Simulation summary

added Rh atom in a-Al2O3, most stable site in each amorphous cell, cell-averaged; r²SCAN (remark: not checked against measurements; a learned potential made the glass); transition level above valence band (+3/+2) 0.54 eV; transition level above valence band (+2/+1) 1.44 eV; transition level above valence band (+1/0) 2.50 eV; transition level above valence band (0/-1) 2.92 eV
rhombohedral YOF, substitutional ruthenium on the yttrium site; r2SCAN with HSE06 band edges (remark: less sure for a partly filled d or f shell; the host's gap may be too narrow); transition level above valence band (+3/+2) 1.14 eV; transition level below conduction band (+3/+2) 5.50 eV; transition level above valence band (+2/+1) 2.03 eV; transition level below conduction band (+2/+1) 4.61 eV; transition level above valence band (+1/0) 2.95 eV; transition level below conduction band (+1/0) 3.69 eV
N_O in amorphous In-Ga-Zn-O (In:Ga:Zn = 2:3:1), in place of an O atom that had two Ga neighbors at 1.84 and 1.85 Å and one In neighbor at 2.16 Å; HSE (remark: a learned potential made the glass; not checked against measurements, and a related check on crystals missed; one site in one model); transition level above valence band (+1/-1) 1.35 eV
α-Si3N4 in P31c, trigonal, substitutional zirconium on the silicon site, substitutional on Wyckoff letter c (multiplicity 6), nitrogen coordination number 4, mean neighbour distance 1.74 Å; HSE (remark: less sure for a partly filled d or f shell; the host's gap may be too narrow); transition level above valence band (0/-1) 4.93 eV; transition level below conduction band (0/-1) 1.20 eV
isolated Hf adatom on an unsupported 1T-HfSe2 monolayer; r2SCAN+rVV10 (remark: depends on the cell's size; such values missed their lab check); transition level above valence band (-1/-2) 1.23 eV; transition level below conduction band (-1/-2) -0.28 eV; transition level relative to the vacuum level (-1/-2) -4.67 eV
ZnInGaO4 in R3m, rhombohedral, substitutional cerium on the zinc site; DD-RSH-CAM (remark: less sure for a partly filled d or f shell; the host's gap may be too wide; not checked against measurements); transition level above valence band (+2/+1) 3.34 eV; transition level below conduction band (+2/+1) 1.13 eV
ferroelectric orthorhombic HfO2, substitutional sodium on the hafnium site; DD-RSH-CAM; transition level above valence band (-1/-3) 2.26 eV; transition level below conduction band (-1/-3) 4.84 eV
a vacancy of Pt in free-standing monolayer 1T-PtSe2; r2SCAN+rVV10 + spin-orbit coupling (remark: such values missed their lab check); transition level above valence band (0/-1) 1.19 eV; transition level below conduction band (0/-1) 0.21 eV; transition level relative to the vacuum level (0/-1) -4.56 eV
GaN, substitutional gold on the gallium site, most favourable atomic arrangement for each defect charge; r²SCAN (remark: not checked against measurements); transition level above valence band (+1/0) 0.52 eV; pressure coefficient of the transition level's height above the valence band (+1/0) -1 meV/GPa; pressure coefficient of the transition level's depth below the conduction band (+1/0) 37 meV/GPa
α-Al2O3 in R-3c, interstitial C, net spin 0 μB at charge +2 and 1 μB at charge +1, in a metastable form at charge +2; DD-r2SCAN (remark: the same atoms are lower as another defect; one charge is never the lowest (negative U)); transition level above valence band (+2/+1) 4.99 eV; transition level below conduction band (+2/+1) 5.16 eV
CdI2-type HfS2, substitutional tantalum on the hafnium site; HSE (remark: spin-orbit coupling matters here, and is left out; less sure for a partly filled d or f shell; a charge may not be stable; this method missed its lab check); transition level above valence band (+1/0) 1.48 eV; transition level below conduction band (+1/0) 0.35 eV; transition level above valence band (0/-1) 1.71 eV; transition level below conduction band (0/-1) 0.13 eV
Sn-site Ge in free-standing 1T-SnS2 single layer; HSE (remark: one charge is never the lowest in HSE06 (negative U); such values missed their lab check); transition level above valence band (+2/+1) 0.87 eV; transition level below conduction band (+2/+1) 1.65 eV; transition level relative to the vacuum level (+2/+1) -6.57 eV
4H-SiC in P63mc, hexagonal, nitrogen at an interstitial site; DD-RSH-CAM (remark: a lower state may be missing; a charge may not be stable; this method missed its lab check); transition level above valence band (+2/+1) 0.28 eV; transition level below conduction band (+2/+1) 3.05 eV
wurtzite BeO in P63mc, interstitial H next to interstitial H, in its lowest form at each charge; r²SCAN (remark: the pair may not be bound; not checked against measurements); transition level above valence band (0/-2) 6.12 eV; pressure coefficient of the transition level's height above the valence band (0/-2) 22 meV/GPa; pressure coefficient of the transition level's depth below the conduction band (0/-2) 28 meV/GPa
N on Te's site beside a vacancy of Te across the layer in free-standing monolayer 2H-MoTe2; dielectric-dependent range-separated hybrid r2SCAN (remark: such values missed their lab check); transition level above valence band (+1/0) 0.67 eV; transition level below conduction band (+1/0) 1.23 eV; transition level relative to the vacuum level (+1/0) -4.73 eV; transition level above valence band (0/-1) 1.28 eV; transition level below conduction band (0/-1) 0.62 eV; transition level relative to the vacuum level (0/-1) -4.12 eV
added Co atom in a-SiCN:H (H content 39 at.%), most stable site in each amorphous cell, cell-averaged; r2SCAN+rVV10 on r2SCAN geometries (remark: not checked against measurements; the glass is a bond-switching model); transition level above valence band (+2/+1) 0.17 eV; transition level above valence band (+1/0) 1.63 eV; transition level above valence band (0/-1) 2.40 eV
alpha-AlF3 in R-3c, rhombohedral, substitutional oxygen on the fluorine site; DD-RSH-CAM (remark: the host's gap may be too wide; this method missed its lab check); transition level above valence band (+1/0) 5.32 eV; transition level below conduction band (+1/0) 10.20 eV; transition level above valence band (0/-1) 8.91 eV; transition level below conduction band (0/-1) 6.60 eV
rutile MgF2, substitutional tungsten on the magnesium site; HSE (remark: spin-orbit coupling matters here, and is left out; less sure for a partly filled d or f shell; the carriers may be the host's own; a charge may not be stable; the host's gap may be too narrow); transition level above valence band (+4/+3) 0.37 eV; transition level below conduction band (+4/+3) 9.10 eV; transition level above valence band (+3/+2) 1.72 eV; transition level below conduction band (+3/+2) 7.75 eV
Ge, substitutional oxygen atom, most favourable atomic arrangement for each defect charge; r²SCAN; transition level above valence band (-1/-2) 0.42 eV; pressure coefficient of the transition level's height above the valence band (-1/-2) 18 meV/GPa; pressure coefficient of the transition level's depth below the conduction band (-1/-2) 28 meV/GPa
an adatom of Sn on free-standing monolayer 1T-SnSe2; dielectric-dependent range-separated hybrid r2SCAN (remark: depends on the cell's size; such values missed their lab check); transition level above valence band (+2/+1) 0.98 eV; transition level below conduction band (+2/+1) 1.38 eV; transition level relative to the vacuum level (+2/+1) -6.07 eV; transition level above valence band (+1/0) 1.47 eV; transition level below conduction band (+1/0) 0.89 eV; transition level relative to the vacuum level (+1/0) -5.57 eV
ZnSe, sodium at an interstitial site; HSE06 + a hydrogenic model with r2SCAN's band mass (remark: a lower state may be missing; the host's gap may be too narrow; this method missed its lab check); transition level above valence band (+1/0) 2.40 eV; transition level below conduction band (+1/0) 0.02 eV
anatase (TiO2), substitutional nickel on the titanium site, most favourable atomic arrangement for each defect charge; HSE (remark: not checked against measurements); transition level above valence band (-1/-2) 1.60 eV; pressure coefficient of the transition level's height above the valence band (-1/-2) 30 meV/GPa; pressure coefficient of the transition level's depth below the conduction band (-1/-2) -31 meV/GPa
HfSiO4 in I41/amd, interstitial Zn; G0W0@r2SCAN + r2SCAN relaxation energies (remark: a lower state may be missing; the host's gap may be too narrow; the carriers probably lie mostly on the host's atoms; a doubtful quasiparticle; not converged with the cell's size; not checked against measurements); transition level above valence band (+2/0) 5.61 eV
YAl3N4 in Cm, monoclinic, cobalt at an interstitial site, alloy with an ordered atomic arrangement; HSE (remark: a lower state may be missing; less sure for a partly filled d or f shell; the host's gap may be too narrow; this method missed its lab check); transition level above valence band (+3/+2) 0.77 eV; transition level below conduction band (+3/+2) 2.97 eV; transition level above valence band (+2/+1) 1.18 eV; transition level below conduction band (+2/+1) 2.56 eV; transition level above valence band (+1/0) 2.79 eV; transition level below conduction band (+1/0) 0.95 eV